DFT results

Crystal  Space group  Case  Functional  Remark  Result
intermetallic MnPd₃  #166  -  PBEsol  -  calculated band gap 0.00 eV
intermetallic MgIr₃  #44  -  HSE06  -  density of states N(E) averaged over approximately EF ± 0.4 eV 0.392 states/eV per atom
Ta4GaC2P  P-6m2  -  PBEsol  -  B0 226 GPa
SnMg₂GeSe₆  #146  -  HSE06  -  formation energy per atom -0.64 eV per atom
InGaSe₂ (indium gallium selenide)  #160  lattice parameters set to InAlSe₂ values  HSE06  -  calculated band gap 0.00 eV
intermetallic ErCoZn  #74  -  PBEsol  -  V/N 15.7 Å^3/atom
ScInAl₂N₄ (scandium indium aluminum nitride)  #12  -  LAK  doubtful  reciprocal of the direction-averaged inverse hole effective mass 0.600 m_0
intermetallic Ti₃Zn₂Al  #65  -  r2SCAN+D3(BJ)  -  formation energy per atom -0.31 eV per atom